Relaxed structures from a DFT study of a neutral In atom on Al's site in clean AlSb(110)

They can include metastable forms and reference structures, such as a clean host or a free molecule. Learned potentials proposed many of the starting structures, and made any amorphous part.

A slab (Al53H12InSb54), relaxed in r2SCAN+rVV10 with the first 24 atoms held:
120
Lattice="13.0637 0 0 0 12.3166 0 0 0 32.5" pbc="T T F"
H 2.177 3.626 6
H 6.532 3.626 6
H 10.886 3.626 6
H 2.177 9.784 6
H 6.532 9.784 6
H 10.886 9.784 6
H 0 0.912 6.114
H 4.355 0.912 6.114
H 8.709 0.912 6.114
H 0 7.071 6.114
H 4.355 7.071 6.114
H 8.709 7.071 6.114
Al 0 0 7.404
Al 4.355 0 7.404
Al 8.709 0 7.404
Sb 2.177 4.619 7.404
Sb 6.532 4.619 7.404
Sb 10.886 4.619 7.404
Al 0 6.158 7.404
Al 4.355 6.158 7.404
Al 8.709 6.158 7.404
Sb 2.177 10.777 7.404
Sb 6.532 10.777 7.404
Sb 10.886 10.777 7.404
Al 2.177 2.994 9.538
Al 6.532 2.994 9.538
Al 10.886 2.994 9.537
Al 2.177 9.152 9.537
Al 6.532 9.152 9.537
Al 10.886 9.151 9.537
Sb 0 1.457 9.614
Sb 4.355 1.457 9.615
Sb 8.709 1.457 9.614
Sb 0 7.615 9.615
Sb 4.355 7.615 9.614
Sb 8.709 7.615 9.615
Sb 2.177 4.528 11.733
Sb 6.532 4.528 11.733
Sb 10.887 4.53 11.73
Sb 2.178 10.688 11.73
Sb 6.532 10.688 11.73
Sb 10.886 10.686 11.731
Al 0.001 6.068 11.772
Al 4.355 6.067 11.77
Al 8.709 6.068 11.772
Al 0 12.225 11.77
Al 4.355 12.226 11.772
Al 8.709 12.226 11.77
Sb -0.001 1.454 13.935
Sb 4.355 1.453 13.939
Sb 8.71 1.454 13.935
Al 2.177 2.992 13.922
Al 6.532 2.992 13.922
Al 10.887 2.994 13.918
Sb 0.001 7.613 13.937
Sb 4.355 7.613 13.933
Sb 8.708 7.613 13.937
Al 2.178 9.153 13.918
Al 6.531 9.153 13.918
Al 10.886 9.152 13.92
Sb 2.178 4.526 16.11
Sb 6.532 4.526 16.111
Sb 10.886 4.533 16.102
Al 0.003 6.068 16.105
Al 4.355 6.066 16.098
Al 8.706 6.068 16.105
Sb 2.178 10.688 16.105
Sb 6.532 10.688 16.105
Sb 10.887 10.687 16.107
Al 0 12.228 16.103
Al 4.355 12.228 16.108
Al 8.709 12.228 16.103
Sb 4.355 1.459 18.276
Sb 8.712 1.461 18.267
Sb 13.061 1.462 18.266
Al 2.178 2.999 18.307
Al 6.532 3 18.307
Al 10.886 3.004 18.292
Sb 0.003 7.612 18.273
Sb 4.354 7.612 18.262
Sb 8.706 7.613 18.273
Al 10.886 9.147 18.292
Al 2.179 9.155 18.295
Al 6.53 9.155 18.294
Al 0.001 6.073 20.442
Al 4.355 6.077 20.433
Al 8.709 6.073 20.442
Al 4.354 12.239 20.447
Al 8.72 12.224 20.422
Al 13.052 12.224 20.422
Sb 2.178 4.52 20.509
Sb 6.531 4.521 20.509
Sb 10.887 4.52 20.492
Sb 2.172 10.688 20.483
Sb 6.536 10.688 20.483
Sb 10.887 10.66 20.489
Sb 4.355 1.496 22.622
Sb 8.721 1.465 22.596
Sb 13.051 1.466 22.596
Sb 0.006 7.634 22.621
Sb 8.703 7.634 22.621
Sb 4.355 7.699 22.558
Al 10.886 3.031 22.736
Al 2.168 9.214 22.735
Al 6.542 9.214 22.735
Al 10.886 9.181 22.746
Al 2.153 3.022 22.754
Al 6.556 3.022 22.754
Al 8.73 5.59 24.289
Al 13.043 5.59 24.289
Al 4.355 11.769 24.285
Al 8.714 11.761 24.286
Al 13.059 11.76 24.285
In 4.355 5.597 24.386
Sb 2.05 4.226 25.15
Sb 10.887 4.319 25.087
Sb 2.176 10.503 25.087
Sb 6.533 10.502 25.087
Sb 10.886 10.489 25.088
Sb 6.659 4.226 25.15

A slab (Al53H12InSb54), relaxed in r2SCAN+rVV10 with the first 24 atoms held:
120
Lattice="13.0637 0 0 0 12.3166 0 0 0 32.5" pbc="T T F"
H 2.177 3.626 6
H 6.532 3.626 6
H 10.886 3.626 6
H 2.177 9.784 6
H 6.532 9.784 6
H 10.886 9.784 6
H 0 0.912 6.114
H 4.355 0.912 6.114
H 8.709 0.912 6.114
H 0 7.071 6.114
H 4.355 7.071 6.114
H 8.709 7.071 6.114
Al 0 0 7.404
Al 4.355 0 7.404
Al 8.709 0 7.404
Sb 2.177 4.619 7.404
Sb 6.532 4.619 7.404
Sb 10.886 4.619 7.404
Al 0 6.158 7.404
Al 4.355 6.158 7.404
Al 8.709 6.158 7.404
Sb 2.177 10.777 7.404
Sb 6.532 10.777 7.404
Sb 10.886 10.777 7.404
Al 2.177 2.993 9.536
Al 6.532 2.994 9.537
Al 10.887 2.993 9.537
Al 2.177 9.152 9.537
Al 6.532 9.152 9.537
Al 10.886 9.152 9.537
Sb 0 1.456 9.616
Sb 4.355 1.456 9.616
Sb 8.709 1.457 9.615
Sb 0 7.616 9.614
Sb 4.355 7.616 9.614
Sb 8.709 7.615 9.615
Sb 2.177 4.529 11.727
Sb 6.531 4.529 11.731
Sb 10.887 4.529 11.731
Sb 2.177 10.687 11.732
Sb 6.532 10.687 11.731
Sb 10.886 10.687 11.731
Al 0 6.068 11.77
Al 4.355 6.068 11.77
Al 8.709 6.067 11.771
Al 0 12.225 11.773
Al 4.355 12.225 11.773
Al 8.709 12.226 11.772
Sb 0.001 1.453 13.939
Sb 4.354 1.453 13.939
Sb 8.709 1.458 13.936
Al 2.177 2.993 13.914
Al 6.53 2.993 13.919
Al 10.888 2.994 13.919
Sb 0 7.612 13.936
Sb 4.355 7.612 13.936
Sb 8.709 7.611 13.937
Al 2.177 9.151 13.92
Al 6.532 9.152 13.918
Al 10.886 9.152 13.919
Sb 2.177 4.527 16.099
Sb 6.531 4.525 16.108
Sb 10.887 4.525 16.108
Al -0.001 6.068 16.104
Al 4.355 6.068 16.104
Al 8.709 6.063 16.103
Sb 2.178 10.687 16.108
Sb 6.535 10.691 16.102
Sb 10.883 10.691 16.103
Al 0 12.227 16.11
Al 4.355 12.227 16.11
Al 8.709 12.232 16.104
Sb 0 1.454 18.281
Sb 4.354 1.454 18.281
Sb 8.709 1.452 18.278
Al 2.177 2.995 18.288
Al 6.532 2.993 18.299
Al 10.886 2.993 18.299
Sb 4.362 7.627 18.261
Sb 8.709 7.605 18.27
Sb 13.056 7.627 18.261
Al 2.177 9.158 18.299
Al 6.541 9.157 18.288
Al 10.877 9.157 18.289
Sb 2.177 4.578 20.432
Al 4.37 6.086 20.425
Al 8.709 6.058 20.436
Al 13.048 6.086 20.425
Al 4.361 12.219 20.442
Al 8.709 12.227 20.448
Al 13.057 12.219 20.443
Sb 6.529 4.508 20.499
Sb 10.889 4.508 20.499
Sb 2.177 10.677 20.499
Sb 6.537 10.666 20.491
Sb 10.881 10.666 20.492
Sb 4.441 1.416 22.647
Sb 12.977 1.416 22.647
Sb 8.709 1.466 22.633
Sb 0.001 7.633 22.609
Sb 4.354 7.633 22.609
Sb 8.709 7.626 22.606
Al 2.177 9.185 22.742
Al 6.535 9.178 22.739
Al 10.883 9.178 22.739
Al 6.553 3.034 22.757
Al 10.866 3.034 22.757
In 2.177 3.07 22.833
Al 8.709 5.601 24.294
Al 4.378 11.707 24.322
Al 8.709 11.738 24.304
Al 13.04 11.707 24.322
Al 0.006 5.655 24.355
Al 4.349 5.655 24.355
Sb 6.528 4.343 25.097
Sb 10.891 4.343 25.097
Sb 6.553 10.438 25.109
Sb 10.865 10.438 25.109
Sb 2.177 10.466 25.1
Sb 2.177 4.486 25.303

A slab (Al53H12InSb54), relaxed in r2SCAN+rVV10 with the first 24 atoms held:
120
Lattice="13.0637 0 0 0 12.3166 0 0 0 32.5" pbc="T T F"
H 2.177 3.626 6
H 6.532 3.626 6
H 10.886 3.626 6
H 2.177 9.784 6
H 6.532 9.784 6
H 10.886 9.784 6
H 0 0.912 6.114
H 4.355 0.912 6.114
H 8.709 0.912 6.114
H 0 7.071 6.114
H 4.355 7.071 6.114
H 8.709 7.071 6.114
Al 0 0 7.404
Al 4.355 0 7.404
Al 8.709 0 7.404
Sb 2.177 4.619 7.404
Sb 6.532 4.619 7.404
Sb 10.886 4.619 7.404
Al 0 6.158 7.404
Al 4.355 6.158 7.404
Al 8.709 6.158 7.404
Sb 2.177 10.777 7.404
Sb 6.532 10.777 7.404
Sb 10.886 10.777 7.404
Al 2.177 2.993 9.537
Al 6.532 2.993 9.537
Al 10.886 2.994 9.537
Al 2.177 9.153 9.538
Al 6.532 9.153 9.537
Al 10.886 9.152 9.537
Sb 0 1.456 9.615
Sb 4.355 1.456 9.616
Sb 8.71 1.456 9.615
Sb 0.001 7.616 9.615
Sb 4.355 7.617 9.611
Sb 8.709 7.616 9.615
Sb 2.178 4.527 11.731
Sb 6.531 4.527 11.731
Sb 10.887 4.533 11.728
Sb 2.177 10.687 11.733
Sb 6.532 10.687 11.733
Sb 10.886 10.686 11.733
Al 0.002 6.067 11.771
Al 4.355 6.067 11.764
Al 8.707 6.067 11.771
Al -0.001 12.226 11.772
Al 4.355 12.226 11.774
Al 8.71 12.226 11.772
Sb 4.355 1.455 13.94
Sb 8.713 1.459 13.934
Sb 13.06 1.459 13.934
Al 2.178 2.995 13.922
Al 6.532 2.995 13.923
Al 10.887 3.001 13.917
Sb 0.002 7.608 13.939
Sb 4.355 7.611 13.927
Sb 8.707 7.607 13.939
Al 10.886 9.142 13.916
Al 2.177 9.151 13.921
Al 6.532 9.151 13.921
Sb 2.177 4.526 16.114
Sb 6.532 4.526 16.114
Sb 10.886 4.527 16.11
Al 0 6.066 16.111
Al 4.355 6.067 16.094
Al 8.709 6.067 16.111
Sb 2.169 10.7 16.1
Sb 6.54 10.7 16.099
Sb 10.887 10.671 16.103
Al 4.355 12.229 16.109
Al 8.723 12.224 16.095
Al 13.051 12.224 16.095
Sb 4.354 7.683 18.201
Sb 8.722 1.437 18.27
Sb 13.051 1.437 18.27
Sb 4.355 1.452 18.282
Al 2.163 2.973 18.291
Al 6.546 2.973 18.291
Al 10.886 2.995 18.302
Sb 0.003 7.611 18.279
Sb 8.706 7.612 18.28
Al 10.886 9.148 18.302
Al 2.162 9.178 18.294
Al 6.547 9.178 18.294
Al 8.713 12.222 20.447
Al 13.06 12.222 20.447
Sb 2.082 4.439 20.51
Sb 6.628 4.439 20.511
Sb 10.886 4.518 20.499
In 4.355 6.072 20.481
Al 8.723 6.073 20.451
Al 13.05 6.074 20.451
Sb 2.177 10.675 20.51
Sb 6.532 10.675 20.51
Sb 10.887 10.665 20.501
Al 4.354 12.227 20.451
Sb 4.355 1.481 22.623
Sb 8.727 1.456 22.632
Sb 13.046 1.456 22.632
Sb 0.005 7.641 22.629
Sb 8.704 7.64 22.628
Al 10.887 3.031 22.746
Al 2.157 3 22.771
Al 6.553 3 22.771
Sb 4.355 7.718 22.772
Al 2.157 9.226 22.786
Al 6.552 9.226 22.786
Al 10.886 9.186 22.754
Al 0 5.6 24.297
Al 4.355 5.604 24.327
Al 8.709 5.6 24.297
Al 4.355 11.777 24.316
Al 8.73 11.759 24.326
Al 13.043 11.759 24.326
Sb 2.173 4.329 25.096
Sb 6.537 4.329 25.097
Sb 10.887 4.332 25.091
Sb 2.168 10.528 25.132
Sb 6.541 10.528 25.132
Sb 10.886 10.458 25.118

A slab (Al53H12InSb54), relaxed in r2SCAN+rVV10 with the first 24 atoms held:
120
Lattice="13.0637 0 0 0 12.3166 0 0 0 32.5" pbc="T T F"
H 2.177 3.626 6
H 6.532 3.626 6
H 10.886 3.626 6
H 2.177 9.784 6
H 6.532 9.784 6
H 10.886 9.784 6
H 0 0.912 6.114
H 4.355 0.912 6.114
H 8.709 0.912 6.114
H 0 7.071 6.114
H 4.355 7.071 6.114
H 8.709 7.071 6.114
Al 0 0 7.404
Al 4.355 0 7.404
Al 8.709 0 7.404
Sb 2.177 4.619 7.404
Sb 6.532 4.619 7.404
Sb 10.886 4.619 7.404
Al 0 6.158 7.404
Al 4.355 6.158 7.404
Al 8.709 6.158 7.404
Sb 2.177 10.777 7.404
Sb 6.532 10.777 7.404
Sb 10.886 10.777 7.404
Al 2.177 2.99 9.529
Al 6.53 2.993 9.537
Al 10.888 2.993 9.537
Al 2.177 9.152 9.539
Al 6.533 9.152 9.537
Al 10.885 9.152 9.538
Sb 0 1.455 9.616
Sb 4.355 1.455 9.616
Sb 8.709 1.461 9.613
Sb -0.001 7.616 9.615
Sb 4.356 7.616 9.615
Sb 8.709 7.613 9.617
Sb 2.177 4.529 11.714
Sb 6.529 4.524 11.734
Sb 10.889 4.524 11.734
Sb 2.177 10.688 11.734
Sb 6.536 10.692 11.729
Sb 10.882 10.692 11.729
Al -0.001 6.067 11.773
Al 4.355 6.068 11.773
Al 8.709 6.058 11.77
Al -0.001 12.226 11.776
Al 4.355 12.226 11.776
Al 8.709 12.234 11.771
Sb 0 1.452 13.945
Sb 4.355 1.452 13.945
Sb 8.709 1.452 13.945
Al 2.177 2.992 13.896
Al 6.532 2.992 13.926
Al 10.887 2.992 13.926
Sb 4.364 7.626 13.93
Sb 8.709 7.595 13.937
Sb 13.055 7.625 13.93
Al 6.546 9.149 13.91
Al 10.872 9.149 13.91
Al 2.177 9.153 13.923
Sb 2.177 4.596 16.019
Sb 6.53 4.525 16.115
Sb 10.889 4.525 16.115
Al 4.37 6.09 16.101
Al 8.709 6.063 16.117
Al 13.048 6.09 16.101
Sb 2.178 10.682 16.116
Sb 6.545 10.665 16.106
Sb 10.874 10.665 16.106
Al 4.37 12.2 16.099
Al 8.709 12.223 16.114
Al 13.049 12.2 16.099
Sb 4.45 1.378 18.287
Sb 8.709 1.45 18.285
Sb 12.968 1.378 18.287
In 2.177 2.998 18.318
Al 6.549 2.997 18.31
Al 10.869 2.997 18.31
Sb 0.001 7.612 18.289
Sb 4.353 7.612 18.289
Sb 8.709 7.608 18.288
Al 2.177 9.154 18.31
Al 6.533 9.151 18.313
Al 10.885 9.151 18.313
Sb 6.53 4.52 20.508
Sb 10.889 4.52 20.508
Al 4.369 6.097 20.479
Al 8.709 6.071 20.46
Al 13.049 6.098 20.479
Sb 2.177 10.67 20.511
Sb 6.544 10.655 20.526
Sb 10.874 10.655 20.526
Al 4.368 12.204 20.475
Al 8.709 12.225 20.456
Al 13.05 12.204 20.475
Sb 2.177 4.59 20.618
Sb 0.003 1.486 22.63
Sb 4.352 1.486 22.63
Sb 8.709 1.486 22.623
Sb 8.709 7.623 22.65
Sb 4.365 7.653 22.658
Sb 13.054 7.654 22.658
Al 2.177 3.04 22.809
Al 6.531 3.034 22.755
Al 10.888 3.034 22.755
Al 2.177 9.194 22.767
Al 6.547 9.191 22.785
Al 10.871 9.191 22.785
Al 0.003 5.604 24.321
Al 4.352 5.604 24.321
Al 8.709 5.585 24.318
Al 4.357 11.77 24.309
Al 8.709 11.78 24.313
Al 13.061 11.77 24.309
Sb 6.527 4.323 25.108
Sb 10.892 4.323 25.108
Sb 2.177 10.506 25.107
Sb 6.537 10.513 25.119
Sb 10.881 10.514 25.119
Sb 2.177 4.347 25.153

A slab (Al53H12InSb54), relaxed in r2SCAN+rVV10 with the first 24 atoms held:
120
Lattice="13.0637 0 0 0 12.3166 0 0 0 32.5" pbc="T T F"
H 2.177 3.626 6
H 6.532 3.626 6
H 10.886 3.626 6
H 2.177 9.784 6
H 6.532 9.784 6
H 10.886 9.784 6
H 0 0.912 6.114
H 4.355 0.912 6.114
H 8.709 0.912 6.114
H 0 7.071 6.114
H 4.355 7.071 6.114
H 8.709 7.071 6.114
Al 0 0 7.404
Al 4.355 0 7.404
Al 8.709 0 7.404
Sb 2.177 4.619 7.404
Sb 6.532 4.619 7.404
Sb 10.886 4.619 7.404
Al 0 6.158 7.404
Al 4.355 6.158 7.404
Al 8.709 6.158 7.404
Sb 2.177 10.777 7.404
Sb 6.532 10.777 7.404
Sb 10.886 10.777 7.404
Al 2.177 2.988 9.522
Al 6.532 2.993 9.54
Al 10.886 2.993 9.54
Al 6.544 9.149 9.532
Al 10.874 9.149 9.532
Al 2.177 9.154 9.54
Sb 4.356 1.453 9.621
Sb 8.709 1.454 9.62
Sb 13.062 1.453 9.621
Sb 4.364 7.628 9.608
Sb 8.709 7.601 9.618
Sb 13.054 7.628 9.608
Sb 2.177 4.599 11.645
Sb 6.529 4.523 11.74
Sb 10.889 4.524 11.74
Sb 2.177 10.682 11.74
Sb 6.545 10.667 11.733
Sb 10.873 10.667 11.733
Al 4.37 6.089 11.766
Al 8.709 6.06 11.783
Al 13.048 6.089 11.766
Al 4.37 12.2 11.766
Al 8.709 12.224 11.781
Al 13.048 12.2 11.766
In 2.177 2.994 13.938
Al 6.548 2.992 13.933
Al 10.87 2.993 13.933
Al 2.177 9.149 13.932
Al 6.534 9.145 13.934
Al 10.884 9.145 13.934
Sb 4.45 1.374 13.954
Sb 8.709 1.447 13.953
Sb 12.969 1.374 13.954
Sb 0.001 7.608 13.952
Sb 4.354 7.608 13.952
Sb 8.709 7.602 13.953
Sb 6.529 4.525 16.124
Sb 10.89 4.525 16.125
Al 4.371 6.092 16.143
Al 8.709 6.062 16.127
Al 13.048 6.092 16.143
Sb 2.177 10.681 16.124
Sb 6.545 10.664 16.137
Sb 10.873 10.664 16.137
Al 4.37 12.199 16.143
Al 8.709 12.223 16.127
Al 13.048 12.199 16.143
Sb 2.177 4.599 16.231
Sb 0 1.454 18.295
Sb 4.355 1.454 18.295
Sb 8.709 1.455 18.294
Al 6.532 2.996 18.318
Al 10.887 2.996 18.318
Sb 4.364 7.629 18.313
Sb 8.709 7.598 18.305
Sb 13.055 7.629 18.313
Al 2.177 9.158 18.321
Al 6.546 9.153 18.337
Al 10.872 9.153 18.337
Al 2.177 2.995 18.354
Sb 2.177 4.517 20.545
Sb 6.529 4.513 20.518
Sb 10.889 4.514 20.518
Al 0 6.071 20.47
Al 4.355 6.071 20.47
Al 8.709 6.061 20.472
Sb 2.177 10.681 20.516
Sb 6.536 10.685 20.524
Sb 10.883 10.685 20.524
Al 0 12.233 20.467
Al 4.355 12.233 20.467
Al 8.709 12.24 20.471
Sb 0.002 1.482 22.646
Sb 4.353 1.482 22.646
Sb 8.709 1.488 22.646
Sb -0.001 7.642 22.643
Sb 4.356 7.642 22.643
Sb 8.709 7.641 22.64
Al 2.177 3.036 22.79
Al 6.529 3.035 22.768
Al 10.889 3.035 22.768
Al 2.177 9.194 22.763
Al 6.533 9.195 22.767
Al 10.885 9.195 22.767
Al 0.002 5.607 24.319
Al 4.354 5.607 24.319
Al 8.71 5.605 24.315
Al 0 11.758 24.315
Al 4.355 11.758 24.315
Al 8.71 11.763 24.315
Sb 2.178 4.346 25.132
Sb 6.532 4.339 25.113
Sb 10.887 4.34 25.113
Sb 2.177 10.491 25.112
Sb 6.534 10.495 25.115
Sb 10.885 10.494 25.115
